Relaxed structures from a DFT study of a neutral B atom on Ga's site in clean GaSb(110)

They can include metastable forms and reference structures, such as a clean host or a free molecule. Learned potentials proposed many of the starting structures, and made any amorphous part.

A slab (BGa53H12Sb54), relaxed in r2SCAN+rVV10 with the first 24 atoms held:
120
Lattice="12.9505 0 0 0 12.2098 0 0 0 32.5" pbc="T T F"
H 2.158 3.586 6
H 6.475 3.586 6
H 10.792 3.586 6
H 2.158 9.691 6
H 6.475 9.691 6
H 10.792 9.691 6
H 0 0.906 6.122
H 4.317 0.906 6.122
H 8.634 0.906 6.122
H 0 7.011 6.122
H 4.317 7.011 6.122
H 8.634 7.011 6.122
Ga 0 0 7.404
Ga 4.317 0 7.404
Ga 8.634 0 7.404
Sb 2.158 4.579 7.404
Sb 6.475 4.579 7.404
Sb 10.792 4.579 7.404
Ga 0 6.105 7.404
Ga 4.317 6.105 7.404
Ga 8.634 6.105 7.404
Sb 2.158 10.684 7.404
Sb 6.475 10.684 7.404
Sb 10.792 10.684 7.404
Ga 2.159 2.964 9.505
Ga 6.475 2.964 9.505
Ga 10.792 2.964 9.507
Ga 2.158 9.07 9.508
Ga 6.475 9.07 9.508
Ga 10.792 9.071 9.508
Sb 0 1.44 9.585
Sb 4.317 1.44 9.582
Sb 8.633 1.44 9.585
Sb -0.001 7.546 9.583
Sb 4.317 7.545 9.586
Sb 8.634 7.546 9.583
Sb 2.158 4.486 11.677
Sb 6.475 4.486 11.677
Sb 10.792 4.483 11.683
Ga 4.317 6.011 11.728
Ga 8.635 6.01 11.72
Ga 12.949 6.01 11.72
Sb 2.158 10.589 11.684
Sb 6.476 10.589 11.684
Sb 10.792 10.592 11.682
Ga 0.001 12.116 11.726
Ga 4.317 12.114 11.721
Ga 8.633 12.116 11.726
Ga 2.158 2.964 13.842
Ga 6.475 2.964 13.842
Ga 10.792 9.067 13.847
Sb 0.002 1.435 13.874
Sb 4.317 1.437 13.863
Sb 8.632 1.435 13.874
Ga 10.792 2.96 13.851
Sb 4.317 7.541 13.877
Sb 8.636 7.539 13.866
Sb 12.948 7.539 13.865
Ga 2.156 9.064 13.851
Ga 6.477 9.065 13.851
Sb 2.157 4.491 16.005
Sb 6.477 4.491 16.005
Sb 10.792 4.473 16.024
Ga 4.317 6.014 16.033
Ga 8.641 6.011 16.016
Ga 12.943 6.011 16.016
Sb 2.158 10.586 16.019
Sb 6.475 10.586 16.019
Sb 10.792 10.588 16.016
Ga 0 12.112 16.023
Ga 4.317 12.111 16.007
Ga 8.633 12.111 16.023
Sb 0.007 1.427 18.178
Sb 4.317 1.433 18.152
Sb 8.626 1.427 18.178
Ga 2.158 2.958 18.159
Ga 6.476 2.958 18.159
Ga 10.792 2.95 18.198
Sb 4.317 7.548 18.189
Sb 8.64 7.548 18.162
Sb 12.944 7.548 18.162
Ga 2.154 9.07 18.192
Ga 6.48 9.07 18.193
Ga 10.792 9.09 18.201
Sb 2.153 4.47 20.327
Sb 6.481 4.47 20.327
Ga 4.317 5.981 20.316
Ga 8.636 6.015 20.305
Ga 12.948 6.015 20.305
Ga 4.317 12.095 20.284
Sb 10.792 4.476 20.36
Sb 2.171 10.556 20.382
Sb 6.463 10.557 20.382
Sb 10.792 10.629 20.367
Ga 0.03 12.132 20.351
Ga 8.604 12.132 20.351
Sb 4.317 1.424 22.441
Sb 8.65 7.589 22.443
Sb 12.934 7.589 22.443
Sb 0.018 1.495 22.51
Sb 8.615 1.495 22.51
Ga 2.207 3.01 22.545
Ga 6.427 3.01 22.544
Ga 10.792 3.018 22.593
Sb 4.317 7.432 22.566
Ga 2.184 9.048 22.594
Ga 6.449 9.049 22.594
Ga 10.792 9.14 22.564
B 4.317 5.665 23.924
Ga 0.078 5.586 24.121
Ga 8.556 5.586 24.121
Ga 4.318 11.647 24.147
Ga 0.011 11.67 24.159
Ga 8.624 11.67 24.159
Sb 2.495 4.552 24.723
Sb 6.139 4.552 24.723
Sb 10.792 4.334 24.908
Sb 2.161 10.368 24.922
Sb 6.474 10.368 24.923
Sb 10.792 10.396 24.919

A slab (BGa53H12Sb54), relaxed in r2SCAN+rVV10 with the first 24 atoms held:
120
Lattice="12.9505 0 0 0 12.2098 0 0 0 32.5" pbc="T T F"
H 2.158 3.586 6
H 6.475 3.586 6
H 10.792 3.586 6
H 2.158 9.691 6
H 6.475 9.691 6
H 10.792 9.691 6
H 0 0.906 6.122
H 4.317 0.906 6.122
H 8.634 0.906 6.122
H 0 7.011 6.122
H 4.317 7.011 6.122
H 8.634 7.011 6.122
Ga 0 0 7.404
Ga 4.317 0 7.404
Ga 8.634 0 7.404
Sb 2.158 4.579 7.404
Sb 6.475 4.579 7.404
Sb 10.792 4.579 7.404
Ga 0 6.105 7.404
Ga 4.317 6.105 7.404
Ga 8.634 6.105 7.404
Sb 2.158 10.684 7.404
Sb 6.475 10.684 7.404
Sb 10.792 10.684 7.404
Ga 2.158 2.967 9.51
Ga 6.476 2.965 9.506
Ga 10.791 2.965 9.506
Ga 2.159 9.069 9.506
Ga 6.475 9.069 9.507
Ga 10.793 9.069 9.507
Sb 0 1.442 9.581
Sb 4.317 1.442 9.58
Sb 8.634 1.44 9.583
Sb 0 7.543 9.586
Sb 4.317 7.544 9.586
Sb 8.634 7.546 9.584
Sb 2.158 4.484 11.689
Sb 6.477 4.483 11.681
Sb 10.79 4.483 11.681
Ga -0.001 6.009 11.727
Ga 4.317 6.009 11.727
Ga 8.633 6.01 11.723
Sb 2.158 10.591 11.678
Sb 6.474 10.59 11.681
Sb 10.793 10.589 11.681
Ga 0 12.117 11.717
Ga 4.317 12.117 11.717
Ga 8.634 12.113 11.722
Ga 6.48 2.96 13.848
Ga 10.787 2.96 13.848
Ga 2.158 9.066 13.842
Ga 6.475 9.065 13.848
Ga 10.793 9.065 13.848
Sb -0.001 1.438 13.86
Sb 4.318 1.438 13.86
Sb 8.634 1.424 13.873
Ga 2.158 2.963 13.86
Sb 0.001 7.54 13.872
Sb 4.316 7.54 13.872
Sb 8.634 7.541 13.868
Sb 2.159 4.485 16.033
Sb 6.479 4.492 16.01
Sb 10.789 4.492 16.009
Ga 0.001 6.01 16.024
Ga 4.316 6.01 16.024
Ga 8.633 6.025 16.028
Sb 2.158 10.584 16.009
Sb 6.468 10.574 16.022
Sb 10.8 10.575 16.022
Ga 4.319 12.108 15.998
Ga 8.634 12.099 16.025
Ga 12.949 12.11 16
Sb -0.001 1.44 18.134
Sb 4.318 1.44 18.133
Sb 8.634 1.447 18.153
Ga 2.159 2.962 18.203
Ga 6.474 2.973 18.176
Ga 10.793 2.974 18.176
Sb 0.02 7.509 18.196
Sb 4.297 7.508 18.197
Sb 8.633 7.572 18.175
Ga 2.159 9.055 18.172
Ga 6.448 9.068 18.209
Ga 10.819 9.068 18.209
Sb 6.481 4.51 20.338
Sb 10.787 4.51 20.337
Ga 8.634 6.054 20.327
Sb 2.159 10.579 20.331
Ga 0.026 12.146 20.292
Ga 4.291 12.146 20.293
Ga 8.634 12.132 20.302
Ga 0.041 5.972 20.362
Ga 4.277 5.972 20.363
Sb 6.46 10.618 20.363
Sb 10.808 10.617 20.363
Sb 2.159 4.332 20.482
B 2.159 2.925 22.337
Sb 8.634 1.515 22.425
Sb 0.212 1.614 22.358
Sb 4.105 1.614 22.358
Ga 6.407 3.023 22.533
Ga 10.861 3.023 22.532
Sb 0.002 7.588 22.485
Sb 4.314 7.588 22.485
Sb 8.633 7.611 22.493
Ga 2.158 9.134 22.572
Ga 6.464 9.148 22.583
Ga 10.803 9.148 22.583
Ga 0 5.481 24.028
Ga 4.319 5.48 24.028
Ga 8.634 5.577 24.143
Ga 8.634 11.74 24.109
Ga 0.076 11.825 24.067
Ga 4.24 11.825 24.067
Sb 2.159 3.987 24.409
Sb 6.474 4.277 24.895
Sb 10.795 4.277 24.895
Sb 2.158 10.462 24.893
Sb 6.415 10.549 24.857
Sb 10.853 10.548 24.858

A slab (BGa53H12Sb54), relaxed in r2SCAN+rVV10 with the first 24 atoms held:
120
Lattice="12.9505 0 0 0 12.2098 0 0 0 32.5" pbc="T T F"
H 2.158 3.586 6
H 6.475 3.586 6
H 10.792 3.586 6
H 2.158 9.691 6
H 6.475 9.691 6
H 10.792 9.691 6
H 0 0.906 6.122
H 4.317 0.906 6.122
H 8.634 0.906 6.122
H 0 7.011 6.122
H 4.317 7.011 6.122
H 8.634 7.011 6.122
Ga 0 0 7.404
Ga 4.317 0 7.404
Ga 8.634 0 7.404
Sb 2.158 4.579 7.404
Sb 6.475 4.579 7.404
Sb 10.792 4.579 7.404
Ga 0 6.105 7.404
Ga 4.317 6.105 7.404
Ga 8.634 6.105 7.404
Sb 2.158 10.684 7.404
Sb 6.475 10.684 7.404
Sb 10.792 10.684 7.404
Ga 2.159 2.968 9.506
Ga 6.475 2.968 9.506
Ga 10.792 2.964 9.506
Ga 2.16 9.067 9.505
Ga 6.474 9.067 9.505
Ga 10.792 9.069 9.505
Sb 0.001 1.442 9.584
Sb 4.317 1.444 9.581
Sb 8.632 1.442 9.584
Sb -0.001 7.544 9.583
Sb 4.317 7.54 9.594
Sb 8.635 7.544 9.583
Sb 2.157 4.49 11.68
Sb 6.477 4.49 11.68
Sb 10.792 4.474 11.687
Ga 4.317 6.014 11.748
Ga 8.64 6.011 11.724
Ga 12.944 6.011 11.724
Sb 2.16 10.589 11.677
Sb 6.473 10.588 11.677
Sb 10.792 10.594 11.676
Ga 0.002 12.113 11.721
Ga 4.317 12.115 11.715
Ga 8.631 12.113 11.721
Ga 2.157 2.957 13.836
Ga 6.476 2.957 13.836
Ga 2.16 9.068 13.843
Ga 6.474 9.068 13.843
Sb 0.009 1.422 13.874
Sb 4.317 1.432 13.86
Sb 8.624 1.422 13.874
Ga 10.792 2.943 13.854
Sb 4.317 7.543 13.905
Sb 8.639 7.553 13.861
Sb 12.945 7.553 13.861
Ga 10.792 9.092 13.855
Sb 2.157 4.489 15.992
Sb 6.476 4.489 15.992
Sb 10.792 4.487 16.004
Ga 8.636 6.014 16.001
Ga 12.949 6.015 16.002
Sb 2.18 10.554 16.031
Sb 6.454 10.554 16.031
Sb 10.792 10.631 16.021
Ga 0.035 12.121 16.045
Ga 4.317 12.105 16.004
Ga 8.598 12.121 16.045
Ga 4.317 6.004 16.063
Sb 4.317 1.446 18.137
Sb 8.641 7.555 18.142
Sb 12.943 7.555 18.142
Sb 0.034 1.491 18.173
Sb 8.6 1.491 18.172
Ga 2.205 3.03 18.196
Ga 6.428 3.03 18.196
Ga 10.792 2.97 18.175
Ga 2.197 9.01 18.199
Ga 6.436 9.01 18.199
Ga 10.792 9.093 18.169
Sb 4.317 7.385 18.335
B 4.317 6.027 20.234
Sb 10.792 4.491 20.336
Sb 2.383 4.662 20.306
Sb 6.251 4.661 20.306
Ga 0.048 6.017 20.276
Ga 8.586 6.017 20.276
Sb 2.159 10.594 20.312
Sb 6.475 10.594 20.312
Sb 10.792 10.619 20.333
Ga 0.009 12.144 20.295
Ga 4.317 12.128 20.282
Ga 8.625 12.145 20.295
Sb 4.317 7.392 22.139
Sb 0.05 1.54 22.416
Sb 4.317 1.471 22.439
Sb 8.583 1.54 22.416
Sb 8.642 7.574 22.419
Sb 12.942 7.574 22.419
Ga 2.225 3.103 22.503
Ga 6.409 3.103 22.503
Ga 2.208 9.026 22.451
Ga 6.425 9.026 22.451
Ga 10.792 9.128 22.538
Ga 10.792 3.016 22.557
Ga 4.319 5.562 24.043
Ga 0.048 11.689 24.046
Ga 8.585 11.69 24.046
Ga -0.001 5.586 24.116
Ga 8.634 5.585 24.116
Ga 4.317 11.639 24.075
Sb 2.178 10.316 24.797
Sb 6.456 10.316 24.796
Sb 10.792 10.483 24.835
Sb 2.169 4.319 24.89
Sb 6.466 4.315 24.893
Sb 10.792 4.307 24.9

A slab (BGa53H12Sb54), relaxed in r2SCAN+rVV10 with the first 24 atoms held:
120
Lattice="12.9505 0 0 0 12.2098 0 0 0 32.5" pbc="T T F"
H 2.158 3.586 6
H 6.475 3.586 6
H 10.792 3.586 6
H 2.158 9.691 6
H 6.475 9.691 6
H 10.792 9.691 6
H 0 0.906 6.122
H 4.317 0.906 6.122
H 8.634 0.906 6.122
H 0 7.011 6.122
H 4.317 7.011 6.122
H 8.634 7.011 6.122
Ga 0 0 7.404
Ga 4.317 0 7.404
Ga 8.634 0 7.404
Sb 2.158 4.579 7.404
Sb 6.475 4.579 7.404
Sb 10.792 4.579 7.404
Ga 0 6.105 7.404
Ga 4.317 6.105 7.404
Ga 8.634 6.105 7.404
Sb 2.158 10.684 7.404
Sb 6.475 10.684 7.404
Sb 10.792 10.684 7.404
Ga 2.158 2.973 9.528
Ga 6.481 2.966 9.508
Ga 10.787 2.966 9.508
Ga 2.158 9.069 9.502
Ga 6.472 9.069 9.505
Ga 10.795 9.069 9.505
Sb 0 1.446 9.581
Sb 4.317 1.446 9.581
Sb 8.634 1.431 9.588
Sb 0.003 7.544 9.582
Sb 4.314 7.544 9.582
Sb 8.634 7.55 9.579
Sb 2.158 4.484 11.725
Sb 6.481 4.497 11.675
Sb 10.787 4.497 11.675
Ga 0.002 6.011 11.721
Ga 4.315 6.011 11.721
Ga 8.634 6.036 11.729
Sb 2.158 10.586 11.674
Sb 6.464 10.578 11.685
Sb 10.803 10.578 11.686
Ga 0.001 12.113 11.711
Ga 4.315 12.113 11.711
Ga 8.634 12.096 11.726
Sb 0 1.441 13.847
Sb 4.317 1.441 13.847
Ga 6.476 2.966 13.831
Ga 10.792 2.966 13.832
Ga 2.158 9.059 13.836
Sb 8.634 1.44 13.852
Ga 2.158 2.959 13.91
Sb 0.023 7.505 13.887
Sb 4.294 7.505 13.887
Sb 8.634 7.584 13.87
Ga 6.438 9.076 13.873
Ga 10.829 9.076 13.874
Sb 6.481 4.494 15.991
Sb 10.787 4.494 15.991
Ga 0.038 5.951 16.036
Ga 4.279 5.951 16.036
Ga 8.634 6.025 15.989
Sb 2.158 10.597 15.99
Sb 6.441 10.647 16.017
Sb 10.826 10.647 16.017
Ga 8.634 12.125 16.002
Ga 0.05 12.185 16.032
Ga 4.267 12.185 16.032
Sb 2.158 4.332 16.209
Sb 8.634 1.464 18.133
Sb 0.223 1.616 18.127
Sb 4.094 1.616 18.127
B 2.158 2.974 18.134
Sb 4.32 7.552 18.124
Sb 8.634 7.564 18.126
Sb 12.947 7.552 18.124
Ga 6.472 9.086 18.146
Ga 10.795 9.086 18.146
Ga 6.42 2.974 18.152
Ga 10.847 2.974 18.152
Ga 2.158 9.074 18.153
Sb 2.159 4.319 20.069
Ga 0.036 5.948 20.207
Ga 4.281 5.948 20.207
Ga 0.046 12.19 20.223
Ga 4.272 12.19 20.223
Sb 6.48 4.481 20.321
Sb 10.787 4.481 20.32
Ga 8.634 6.022 20.262
Sb 2.159 10.599 20.314
Sb 6.443 10.646 20.274
Sb 10.825 10.646 20.275
Ga 8.634 12.135 20.268
Sb 4.324 1.454 22.423
Sb 8.634 1.459 22.439
Sb 12.944 1.454 22.422
Ga 2.158 2.978 22.405
Sb 0.025 7.539 22.352
Sb 4.292 7.539 22.352
Sb 8.634 7.622 22.374
Ga 6.477 3.005 22.543
Ga 10.791 3.005 22.543
Ga 2.158 9.103 22.517
Ga 6.434 9.121 22.467
Ga 10.833 9.121 22.467
Ga -0.001 5.572 24.063
Ga 4.319 5.572 24.063
Ga 8.634 5.627 24.072
Ga 8.634 11.634 24.089
Ga 0.005 11.657 24.1
Ga 4.312 11.658 24.1
Sb 2.159 4.253 24.752
Sb 6.463 10.351 24.843
Sb 10.805 10.351 24.843
Sb 6.487 4.329 24.864
Sb 10.781 4.331 24.863
Sb 2.159 10.366 24.87

A slab (BGa53H12Sb54), relaxed in r2SCAN+rVV10 with the first 24 atoms held:
120
Lattice="12.9505 0 0 0 12.2098 0 0 0 32.5" pbc="T T F"
H 2.158 3.586 6
H 6.475 3.586 6
H 10.792 3.586 6
H 2.158 9.691 6
H 6.475 9.691 6
H 10.792 9.691 6
H 0 0.906 6.122
H 4.317 0.906 6.122
H 8.634 0.906 6.122
H 0 7.011 6.122
H 4.317 7.011 6.122
H 8.634 7.011 6.122
Ga 0 0 7.404
Ga 4.317 0 7.404
Ga 8.634 0 7.404
Sb 2.158 4.579 7.404
Sb 6.475 4.579 7.404
Sb 10.792 4.579 7.404
Ga 0 6.105 7.404
Ga 4.317 6.105 7.404
Ga 8.634 6.105 7.404
Sb 2.158 10.684 7.404
Sb 6.475 10.684 7.404
Sb 10.792 10.684 7.404
Ga 6.475 2.967 9.499
Ga 10.792 2.967 9.499
Ga 2.159 9.062 9.496
Ga 6.445 9.077 9.522
Ga 10.823 9.077 9.522
Sb 8.634 1.447 9.573
Sb 0.004 1.452 9.568
Sb 4.313 1.452 9.568
Ga 2.158 2.978 9.55
Sb 0.023 7.512 9.601
Sb 4.294 7.512 9.602
Sb 8.634 7.578 9.576
Sb 6.481 4.5 11.658
Sb 10.787 4.5 11.658
Ga 0.037 5.956 11.744
Ga 4.279 5.955 11.744
Ga 8.634 6.032 11.697
Sb 2.158 10.598 11.655
Sb 6.44 10.644 11.677
Sb 10.827 10.644 11.677
Ga 8.634 12.121 11.705
Ga 0.049 12.184 11.736
Ga 4.267 12.184 11.736
Sb 2.158 4.334 11.873
Sb 8.634 1.46 13.829
Sb 0.221 1.613 13.825
Sb 4.096 1.613 13.825
B 2.158 2.972 13.802
Ga 6.421 2.971 13.811
Ga 10.846 2.971 13.811
Sb 4.319 7.552 13.83
Sb 8.634 7.571 13.83
Sb 12.948 7.552 13.83
Ga 2.158 9.072 13.814
Ga 6.47 9.088 13.809
Ga 10.798 9.088 13.809
Sb 2.159 4.33 15.73
Ga 0.038 5.949 15.916
Ga 4.279 5.949 15.916
Sb 6.44 10.651 15.937
Sb 10.827 10.651 15.937
Ga 0.05 12.189 15.926
Ga 4.267 12.188 15.925
Sb 6.481 4.493 15.968
Sb 10.787 4.493 15.968
Ga 8.634 6.026 15.964
Sb 2.158 10.6 15.971
Ga 8.634 12.127 15.961
Ga 2.159 2.961 18.035
Sb 0 1.444 18.111
Sb 4.317 1.444 18.11
Sb 8.634 1.442 18.11
Ga 6.476 2.969 18.131
Ga 10.791 2.969 18.131
Sb 0.023 7.507 18.064
Sb 4.294 7.507 18.064
Sb 8.634 7.586 18.083
Ga 2.159 9.061 18.124
Ga 6.438 9.077 18.081
Ga 10.829 9.078 18.081
Sb 2.159 4.482 20.221
Ga 0.002 6.016 20.235
Ga 4.315 6.016 20.235
Ga 8.634 6.041 20.23
Ga 0 12.109 20.245
Ga 4.318 12.109 20.245
Ga 8.634 12.095 20.235
Sb 6.482 4.493 20.291
Sb 10.786 4.493 20.291
Sb 2.159 10.576 20.295
Sb 6.466 10.566 20.278
Sb 10.802 10.566 20.278
Sb 8.634 1.45 22.387
Sb 4.321 1.465 22.386
Sb 12.947 1.464 22.386
Ga 2.158 3 22.448
Sb 0.003 7.564 22.392
Sb 4.314 7.564 22.392
Sb 8.634 7.568 22.401
Ga 6.482 3.004 22.503
Ga 10.785 3.003 22.503
Ga 2.158 9.107 22.518
Ga 6.472 9.104 22.508
Ga 10.795 9.104 22.508
Ga 4.321 5.559 24.071
Ga 8.634 5.565 24.085
Ga 12.948 5.559 24.071
Ga 0.002 11.682 24.082
Ga 4.316 11.682 24.082
Ga 8.634 11.67 24.084
Sb 2.159 4.262 24.805
Sb 6.471 10.392 24.849
Sb 10.797 10.391 24.85
Sb 6.477 4.278 24.853
Sb 10.792 4.278 24.852
Sb 2.159 10.398 24.857
